Computed values

α-cristobalite SiO$_2$(101) surface with 4.9 single silanol groups per nm², C atom (in CH3O3S; bonded to 3 H and S) of the adsorbed product of the step OH* + MeSO3H → O3SMe* + H2O, coverage 0.61 per nm²
functional: HSE06 ΔSCF on r2SCAN+rVV10 geometries
remark: its lab check passed, but had no case like this; the product may have lower forms
C 1s binding energy (referenced to the vacuum level of the adsorbate-free surface, calibrated to one measured line): 291.85 eV